Computed values

compound; space group; theory; calculated least direct gap [eV]
Cu2CdI4; I-42m; optB86b-vdW; 1.23
InSbO4 (indium antimonate); Cmmm; HSE06; 2.56
AlHF2; C2/c; HSE06; 7.56
Ruddlesden-Popper SrLa2Al2O7; -; HSE06; 4.68